Simulation summary

We ran HSE06 on N on the B site in zincblende BN (total magnetization (μB): 1 for q = -1, 0 for q = -2, metastable minimum for q = -1) and found that its ε(-/2-) − Ev is 4.70 eV and its Ec − ε(-/2-) is 1.09 eV.

We ran r2SCAN ΔSCF on r2SCAN+rVV10 geometries on a surface O atom (bonded to 3 Hf, and to Ge of the adsorbate; 1.0 Å below the adsorbate-free surface's top heavy atom) beside intact adsorbed GeCl4 on hydroxylated m-HfO2(-111) with terminal and bridging OH coverages of 2.3 and 2.3 nm⁻² (surface coverage 0.76 nm⁻²) (remark: its lab check passed, but had no case like this; at best metastable, as a reacted form is lower) and found that its BE(O 1s) relative to E_vac of the surface prior to adsorption (single-line experimental calibration) is 535.58 eV, its O 1s core-level shift with respect to the substrate line is 0.37 eV, its O 1s XPS shift due to initial-state effects, measured from the substrate's own peak is 0.43 eV and its relaxation contribution to the O 1s chemical shift with respect to the substrate peak is -0.06 eV.

We ran HSE06 on r2SCAN geometries on an O atom (bonded to 1 Ga and 3 Zn at 1.93 to 2.04 Å) in a-Ga-Zn-O (cation ratio Ga:Zn = 1:2) (quenched, defect-free, sample ID 5) (remark: such values missed their lab check; a learned potential made the glass) and found that its ¹⁷O quadrupole coupling constant (C_Q) is -2.15 MHz.

We ran PBEsol on the band of the O-H stretch of weakly hydrogen-bonded OH bonded to Si (the lower in wavenumber of 2 such; 3 modes per cell) at the reacting site before the step O-SiMe3* + Al2Me6 → O-Al2Me5* + SiMe4 (earlier: SiMe3(NMe2) binds at O-H and loses NMe2 as HNMe2) on OH-terminated α-cristobalite SiO2(101) with 4.9 single Si-OH groups per nm² (cell area 1.6 nm²) (remark: not checked against measurements) and found that its IR intensity per cell with the field normal to the surface is 39 km/mol.

When the complex formed by an O atom occupying a N lattice site and a Zr atom occupying an Al lattice site in w-AlN (charge -1, spin 1/2, about Cs symmetry, nucleus: Al with 4 N at 1.85 to 1.89 Å, 3.32 Å from the atom with the most spin, mean of 2 alike) is calculated with HSE06 (remark: the isotropic part lacks core polarization), the isotropic ²⁷Al HFCC is 23.6 MHz and the b(²⁷Al) = (A∥ − A_iso)/2 is 1.40 MHz.

We ran r2SCAN+rVV10 on cadmium-doped wurtzite ZnO (25% of cation sites) ((0001) film, -3% biaxial strain, one Zn36Cd12O48 SQS, single-domain) (remark: not checked against measurements) and found that its e33 is 1.08 C/m², its e31 is -0.86 C/m², its e15 is -0.69 C/m² and its e31,f is -1.41 C/m².

We ran DD-PBE0 on HSE06 geometries on the complex formed by a La atom occupying a Hf lattice site and an O monovacancy in zircon-type HfSiO4 (spin-1/2 center with charge +2 and roughly C1 symmetry) (remark: the defect's images may have set the spin's place) and found that its net spin magnetization summed over all Hf sites is -0.02 electrons, its net spin magnetization summed over all La sites is 0.00 electrons, its net spin magnetization summed over all O sites is 1.03 electrons and its net spin magnetization summed over all Si sites is -0.01 electrons.

When RhF6 on Si-terminated MnP-type RhSi(011) (cell axes b < a < c) pre-covered with 20.2 Rh/nm² (surface cell area 1.58 nm²) is calculated with rev-vdW-DF2 (remark: this method missed its lab check on clean surfaces; an adsorbed state may be short-lived), the E_ads (negative if bound) is -5.51 eV.